According to a mean-field microkinetic model on r²SCAN+rVV10//rev-vdW-DF2 (worse than guessing on published processes), the thermal ALD sequence Ru(C6H6)(tmm)–purge–H2–purge for Ru growth on Ru(0001) (doses: 10 Pa for 2 s then 100 Pa for 10 s, with 5 s purges, tmm: trimethylenemethane) (remark: this model missed its lab check; the model has no sink for the precursor's carbon, so any that stays limits growth; no growth of Ru, with solid C favoured; that may be false, as this functional puts deposition too far uphill) has a net number of Ru atoms deposited per unit area per cycle at 200 °C of 0.14 atoms/nm².